Simulation summary

orthorhombic Sb2TeSe2 (100) surface [#62] by r²SCAN+D4 => E_surf 0.15 J m⁻²
tetragonal Fe2CoPt (102) surface [#123] by r²SCAN => E_surf 2.06 J m⁻²
C15 LaMg2 (311) surface [#227] by r²SCAN => E_surf 0.87 J m⁻²
Na2YO2 [P-3m1], (0001) surface by r²SCAN+rVV10 => E_surf 0.43 J m⁻²
rhombohedral TlSbSiO5 (0001) surface [#148] by r²SCAN+rVV10 => E_surf 0.10 J m⁻²
hexagonal V5MoN6 (21-31) surface [#189] by r²SCAN => E_surf 3.34 J m⁻²
monoclinic ScTiO3 (31-1) surface [#9] by r²SCAN => E_surf 1.44 J m⁻²
hexagonal HfZr2O3 (11-20) surface [#189] by r²SCAN => E_surf 1.80 J m⁻²
W2ReTc [Fm-3m], (111) surface by GGA-PBEsol => E_surf 3.37 J m⁻²
GeSb2 [P-3m1], (10-10) surface by r²SCAN+rVV10 => E_surf 0.60 J m⁻²
rhombohedral Bi2Sb2Te3 (0001) surface [#166] by r²SCAN+rVV10 => E_surf 0.20 J m⁻²
rhombohedral K3Zn7InSn6Sb10 (01-12) surface [#161] by r²SCAN (remark: perhaps lowered by a distortion) => E_surf 0.39 J m⁻²